First-principles data

* AuGaSe₂ [#84]: PET-OMAD-S (machine-learned potential) elastic stiffness constant C11 15.88 GPa, elastic stiffness constant C12 1.69 GPa, elastic stiffness constant C13 4.98 GPa, elastic stiffness constant C33 46.89 GPa, elastic stiffness constant C44 -0.88 GPa
* SrCaLi [#129]: PET-MAD-S 1.6 (machine-learned potential) elastic stiffness constant C11 13.36 GPa, elastic stiffness constant C12 18.31 GPa, elastic stiffness constant C13 10.46 GPa, elastic stiffness constant C33 25.20 GPa, elastic stiffness constant C44 7.99 GPa
* Zn₂SnS₂Se [#156]: DFT (PBEsol) (remark: doubtful: the cell is unstable against strain in DFT) elastic stiffness constant C11 74.02 GPa, elastic stiffness constant C12 54.57 GPa, elastic stiffness constant C13 2.47 GPa, elastic stiffness constant C33 18.32 GPa, elastic stiffness constant C44 -0.72 GPa
* Ga₂Al₃As₄N [#160]: DFT (PBEsol) (remark: doubtful: the cell is unstable against strain in DFT) elastic stiffness constant C11 81.09 GPa, elastic stiffness constant C12 106.2 GPa, elastic stiffness constant C13 44.40 GPa, elastic stiffness constant C33 168.2 GPa, elastic stiffness constant C44 32.03 GPa
* PtGeSi [#216]: DFT (PBEsol) (remark: doubtful: the cell is unstable against strain in DFT) elastic stiffness constant C11 110.6 GPa, elastic stiffness constant C12 135.4 GPa, elastic stiffness constant C44 -54.21 GPa
* IrRhCdPb [F-43m]: PET-OMat-S (machine-learned potential) elastic stiffness constant C11 119.6 GPa, elastic stiffness constant C12 137.9 GPa, elastic stiffness constant C44 52.39 GPa
* SnHg₂MgTe₄ [#82]: MACE-MPA-0 (machine-learned potential) (remark: doubtful: the cell is unstable against strain in DFT) elastic stiffness constant C11 41.20 GPa, elastic stiffness constant C12 33.20 GPa, elastic stiffness constant C13 32.79 GPa, elastic stiffness constant C33 40.46 GPa, elastic stiffness constant C44 -9.77 GPa
* Ni₂Cu₂Sn [#107]: MACE-MPA-0 (machine-learned potential) elastic stiffness constant C11 130.5 GPa, elastic stiffness constant C12 139.7 GPa, elastic stiffness constant C13 108.5 GPa, elastic stiffness constant C33 206.9 GPa, elastic stiffness constant C44 60.29 GPa
* HgGeCl6 [R-3]: PET-MAD-S 1.6+D3(BJ) (machine-learned potential) elastic stiffness constant C11 47.09 GPa, elastic stiffness constant C12 30.00 GPa, elastic stiffness constant C13 24.31 GPa, elastic stiffness constant C33 68.42 GPa, elastic stiffness constant C44 -0.34 GPa
* CaGaSiN [#129]: PET-OMAD-S (machine-learned potential) elastic stiffness constant C11 88.80 GPa, elastic stiffness constant C12 59.22 GPa, elastic stiffness constant C13 62.85 GPa, elastic stiffness constant C33 169.5 GPa, elastic stiffness constant C44 -102.9 GPa
* Zr₂Pt₂GeC [#160]: DFT (PBEsol) (remark: doubtful: the cell is unstable against strain in DFT) elastic stiffness constant C11 211.8 GPa, elastic stiffness constant C12 152.0 GPa, elastic stiffness constant C13 121.2 GPa, elastic stiffness constant C33 247.4 GPa, elastic stiffness constant C44 -76.83 GPa
* AgIrS₂ [#160]: DFT (PBEsol) (remark: doubtful: the cell is unstable against strain in DFT) elastic stiffness constant C11 160.9 GPa, elastic stiffness constant C12 85.41 GPa, elastic stiffness constant C13 82.03 GPa, elastic stiffness constant C33 119.0 GPa, elastic stiffness constant C44 -40.95 GPa
* ScAuSe₂ [#164]: DFT (PBEsol) (remark: doubtful: the cell is unstable against strain in DFT) elastic stiffness constant C11 112.0 GPa, elastic stiffness constant C12 62.99 GPa, elastic stiffness constant C13 70.40 GPa, elastic stiffness constant C33 141.0 GPa, elastic stiffness constant C44 -14.08 GPa
* CsAgC₂ [#123]: PET-OMat-S (machine-learned potential) elastic stiffness constant C11 17.71 GPa, elastic stiffness constant C12 10.40 GPa, elastic stiffness constant C13 0.51 GPa, elastic stiffness constant C33 215.1 GPa, elastic stiffness constant C44 -0.07 GPa
* FrNa2TaO4 [I-42m]: PET-MAD-S 1.6 (machine-learned potential) elastic stiffness constant C11 70.52 GPa, elastic stiffness constant C12 40.56 GPa, elastic stiffness constant C13 28.07 GPa, elastic stiffness constant C33 54.06 GPa, elastic stiffness constant C44 -10.26 GPa
* SnCd₃Te₄ [#121]: DFT (PBEsol) (remark: doubtful: the cell is unstable against strain in DFT) elastic stiffness constant C11 43.44 GPa, elastic stiffness constant C12 34.28 GPa, elastic stiffness constant C13 33.77 GPa, elastic stiffness constant C33 44.03 GPa, elastic stiffness constant C44 -6.94 GPa
* AlPt [#221], fixed ScPt cell: PET-OMAD-S (machine-learned potential) elastic stiffness constant C11 70.14 GPa, elastic stiffness constant C12 72.11 GPa, elastic stiffness constant C44 26.02 GPa
* BaLu₂O₄ [#227]: PET-OMat-S (machine-learned potential) elastic stiffness constant C11 106.3 GPa, elastic stiffness constant C12 114.9 GPa, elastic stiffness constant C44 -43.32 GPa
* Li₂AuBr [#225]: PET-MAD-S 1.6 (machine-learned potential) elastic stiffness constant C11 79.10 GPa, elastic stiffness constant C12 6.14 GPa, elastic stiffness constant C44 -2.61 GPa
* LaScCu₂O₂Te₂ [#99]: hybrid DFT (HSE06) (remark: doubtful: the cell is unstable against strain in DFT) elastic stiffness constant C11 152.3 GPa, elastic stiffness constant C12 44.63 GPa, elastic stiffness constant C13 49.92 GPa, elastic stiffness constant C33 104.4 GPa, elastic stiffness constant C44 -47.12 GPa
* KNa₂BP₂ [#139]: PET-OMat-S (machine-learned potential) (remark: doubtful: the cell is unstable against strain in DFT) elastic stiffness constant C11 39.70 GPa, elastic stiffness constant C12 5.76 GPa, elastic stiffness constant C13 18.16 GPa, elastic stiffness constant C33 59.22 GPa, elastic stiffness constant C44 -4.26 GPa
* ZrNbMo2Ge2 [P4mm]: HSEsol (remark: doubtful: the cell is unstable against strain in DFT) elastic stiffness constant C11 239.7 GPa, elastic stiffness constant C12 264.1 GPa, elastic stiffness constant C13 114.6 GPa, elastic stiffness constant C33 407.6 GPa, elastic stiffness constant C44 92.63 GPa
* BeBiO₃ [#146]: MACE-MPA-0+D3(BJ) (machine-learned potential) elastic stiffness constant C11 190.8 GPa, elastic stiffness constant C12 82.68 GPa, elastic stiffness constant C13 0.20 GPa, elastic stiffness constant C33 71.00 GPa, elastic stiffness constant C44 -12.00 GPa
* Ti₂N (dititanium nitride) [#164]: DFT (PBEsol) (remark: doubtful: the cell is unstable against strain in DFT) elastic stiffness constant C11 378.4 GPa, elastic stiffness constant C12 72.62 GPa, elastic stiffness constant C13 83.59 GPa, elastic stiffness constant C33 372.6 GPa, elastic stiffness constant C44 -57.39 GPa